When an ultrathin sheet of ordered ZrSe1.5Te0.5 (using the Mo2Se3Te cell parameters) is calculated with PBEsol, the DOS at EF is 0.597 states/eV per atom.
When hexagonal MoSi2 in P6/mmm, No. 191 is calculated with revPBE, the DOS at EF is 0.501 states/eV per atom and the energy per atom referenced to the P6222 structure is 617.1 meV/atom.
We ran WC on rhombohedral CoNi3Sn4 in R3, No. 146 and found that its DOS at EF is 0.576 states/eV per atom.
We ran PBE on an ultrathin sheet of CuNi2I6 (remark: doubtful) and found that its DOS at EF is 0.610 states/eV per atom and its DOS spin polarization near EF is 38.05 %.
We ran PBE+SOC on trigonal Si2GeC in P3m1, No. 156 and found that its DOS at EF is 0.262 states/eV per atom and its average Fermi velocity is 5.208 10⁵ m/s.
We ran PBEsol on orthorhombic TiTa in Cmmm, No. 65 and found that its DOS at EF is 1.735 states/eV per atom, its average Fermi velocity is 3.692 10⁵ m/s and its energy per atom referenced to the P3m1 structure is -100.8 meV/atom.
When Fe3NiC in Pm-3m is calculated with r2SCAN, the DOS at EF is 0.679 states/eV per atom, the DOS spin polarization near EF is -60.80 % and the highest spin magnetic moment among all atomic sites is 2.592 Bohr magnetons.
We ran PW91 on CaCu5-type YCu5 in P6/mmm and found that its DOS at EF is 0.524 states/eV per atom.
We ran PBE on NbGe2 in Cmcm and found that its DOS at EF is 0.535 states/eV per atom and its energy per atom referenced to the Fddd structure is 128.0 meV/atom.
When rhombohedral WMn in R-3m, No. 166 is calculated with PBEsol (remark: not the ground state), the DOS at EF is 1.173 states/eV per atom, the average Fermi velocity is 4.128 10⁵ m/s, the DOS spin polarization near EF is 11.37 % and the highest spin magnetic moment among all atomic sites is 1.569 Bohr magnetons.
When rock-salt TiN in Fm-3m, No. 225 is calculated with LDA, the DOS at EF is 0.399 states/eV per atom and the average Fermi velocity is 7.442 10⁵ m/s.
We ran LDA on tetragonal Mg7La in P4/mmm, No. 123 ((001) plane strained biaxially by -1%) and found that its DOS at EF is 0.538 states/eV per atom.
We ran LAK on face-centered cubic Ru and found that its DOS at EF is 1.123 states/eV per atom and its average Fermi velocity is 6.640 10⁵ m/s.
When trigonal Ga3SbN4 in P3m1, No. 156 is calculated with PBEsol, the DOS at EF is 0.343 states/eV per atom.
We ran PBE on orthorhombic HfTiN in Pmn21, No. 31 and found that its DOS at EF is 0.470 states/eV per atom.
We ran PW91 on cubic Al in Fm-3m, No. 225 and found that its DOS at EF is 0.410 states/eV per atom and its average Fermi velocity is 14.36 10⁵ m/s.
We ran PBE on Sn in Fm-3m and found that its DOS at EF is 0.563 states/eV per atom.
When α-Ta2C in P-3m1 (+2.4% biaxial strain in the (0001) plane, other dimensions held) is calculated with PBE, the DOS at EF is 0.248 states/eV per atom and the average Fermi velocity is 4.106 10⁵ m/s.
We ran PBEsol on PbRuO3 in Pm-3m (at 7.5 GPa) and found that its DOS at EF is 0.610 states/eV per atom, its DOS spin polarization near EF is -2.51 % and its highest spin magnetic moment among all atomic sites is 0.529 Bohr magnetons.
When monoclinic TaWCN in Cm, No. 8 is calculated with r2SCAN, the DOS at EF is 0.081 states/eV per atom.
We ran optB88-vdW on Mo in Im-3m and found that its DOS at EF is 0.619 states/eV per atom and its average Fermi velocity is 7.923 10⁵ m/s.
When Si5Ge2CSn2 in Imm2 (at 3 GPa) is calculated with r2SCAN, the DOS at EF is 0.123 states/eV per atom.
When orthorhombic AuCoSn2 in Imm2, No. 44 is calculated with PBEsol, the DOS at EF is 0.526 states/eV per atom.
We ran PBE on cubic Ti3Zn in Pm-3m, No. 221 (using the Ti3Au cell parameters) (remark: doubtful) and found that its DOS at EF is 1.055 states/eV per atom.